ordered In0.5Al0.5P0.5Sb0.5 (space group Pmm2), neutral phosphorus on the indium site (P_In) (site 2 of 3), cell size N_atoms = 24 | r2SCAN+rVV10 | calculated energy gap between occupied and unoccupied states 0.078 eV